At the RPBE level, a single Ir atom adsorbed at the B step edge (triangular microfacet) of Rh(111) (remark: the same calculation in r2SCAN+rVV10 missed its lab check on metal adatoms; the adatom is metastable, as it's lower once it enters or rearranges the surface) shows an adsorption energy at the step foot, relative to the free atom (negative = bound) of -5.444 eV.

At the DFT (PBEsol) level, a single Ru atom adsorbed at the B step edge (triangular microfacet) of Cu(111) (remark: the same calculation in r2SCAN+rVV10 missed its lab check on metal adatoms; the adatom is metastable, as it's lower once it enters or rearranges the surface) shows an adsorption energy at the step foot, relative to the free atom (negative = bound) of -5.114 eV.